First-principles data

* hcp Li (P63/mmc, No. 194): WC (remark: doubtful) average vF 7.911 10⁵ m/s
* Nb2AsP (Imm2), -0.8% biaxial strain in the (001) plane: vdW-DF-C09 (remark: doubtful) average vF 3.132 10⁵ m/s
* PdIn (P-3m1): DFT-r2SCAN (remark: doubtful) average vF 6.429 10⁵ m/s
* Ni3Fe (Fm-3m, No. 225): DFT (LDA) average vF 2.349 10⁵ m/s, maximum atom-resolved spin moment 2.749 μ_B; vs experiment: Ni3Fe (Pm-3m): ordered moment 3 μB (for Fe, ordered alloy, approximate value, neutron scattering)
* LaErPAs (R3m), +1.5% uniaxial strain along [0001], other dimensions held: DFT-PBE average vF 1.200 10⁵ m/s, maximum atom-resolved spin moment 2.722 μ_B, energy relative to the unstrained structure 1.978 meV atom⁻¹, stress along the uniaxial loading direction (positive for tension) 1.558 GPa
* L12 TiPd3: DFT-PBE average vF 2.445 10⁵ m/s, unscreened plasma energy averaged over polarisation directions 2.559 eV, orientationally averaged ρλ figure of merit 31.88 10⁻¹⁶ Ω m²
* ordered Zr0.5Ti0.5Si (Pmm2, No. 25), at 10 GPa: DFT (LDA) (remark: doubtful) average vF 5.200 10⁵ m/s
* SnCuO2 (P4mm): WC average vF 4.007 10⁵ m/s